Computed values

1. K$_3$NaTc$_2$O$_8$ (space group C2/m): r²SCAN mean electron effective mass 7.10 m_e
2. Y$_5$Zn$_2$Te$_2$ (space group Cmcm): r2SCAN+rVV10 field gradient Vzz (Te) 4.08 ×10²¹ V/m², field gradient's asymmetry (Te) 0.01